First-principles data

crystal, system, theory, remark, classical capture barrier from the configuration-coordinate curves (hole capture at charge +2) [eV], Marcus capture barrier (hole capture at charge +2) [eV]
monoclinic gallium oxide, "molybdenum replacing gallium, at the Ga site with 6 O neighbors (average distance 2.00 Å), spin moment 0 μB in the +3 charge state and 1 μB in the +2 charge state, with the +3 charge state in a metastable structure", r2SCAN, "the host also self-traps holes; such barriers missed their lab check, and real ones can be far lower", 0.05, 0.05